Within DFT (r2SCAN), cubic manganese selenide (MnSe₂) (No. 227) (remark: doubtful: it includes the strain energy of another functional's geometry) is found to have a heat of formation of -0.68 eV/atom. In the lab, MnSe2 (Pa-3) shows a formation enthalpy of -180.5 kJ/mol (single crystal, 298.15 K, recalculated from 630-760 K with estimated heat capacity, emf).